First-principles data

An antimony substitutional on tellurium (Sb_Te) in a sheet of HfZrS2Te2 (12.5% Sb) was studied in DFT (r2SCAN) (remark: doubtful), where its net spin magnetic moment per cell equals 0.333 Bohr magnetons and its maximum site-projected spin moment equals 0.060 Bohr magnetons.